Calculated properties

Compound  Symmetry  Case  Method  Remark  Calculated Eg [eV]  experimental value
lithium scandate  R3̄m  -  HSE06  -  5.7  -
ordered Mg₀.₂Cd₀.₈O  I4/m  -  DD-r²SCANH with spin-orbit coupling  -  2.0  -
RbAu3Ga2  Pnma  -  r²SCAN  -  0.0  -
Tm2Rh3Al9  Cmcm  -  r²SCAN  4f levels left out  0.0  -
stannite-type CdCu₂SiTe₄  -  start: HSE06  GW (G0W0 from HSE06)  -  1.4  -
SrPd3O6  Cmmm  -  HSE06  -  1.0  -
AgInSe₄Sn  I4̄  -  HSE06  -  1.6  AgInSe4Sn (tetragonal): band gap 0.94 eV
GeN₃Sr₃  R3̄  -  HSE06  -  0.8  -
Ga₂Se₂Te  I4₁md  -  DD-RSH-CAM with spin-orbit coupling  -  2.8  -
chalcopyrite zinc silicon arsenide  -  -  G0W0 with spin-orbit coupling  -  1.9  band gap 1.7 eV (chalcopyrite, 300 K, direct)
double perovskite barium magnesium tungstate  -  -  HSE06  -  4.3  -
Bi₁₆Mg₇O₄₈Tl  Fmmm  -  r²SCANh  -  0.0  -
CoCu₁₆S₈Se₂₄Sn₇Zn₈  P1  -  HSE06  -  0.0  -
defect chalcopyrite cadmium gallium telluride  -  -  HSE06  -  2.0  -
Ag₁₆CrHg₈S₂₄Se₈Sn₇  Cm  -  r²SCAN+rVV10  -  0.2  -
zirconium  P6̄m2  ISPIN = 1  r²SCAN  -  0.0  Zr (phase not stated): band gap 0 eV (a metal, no gap)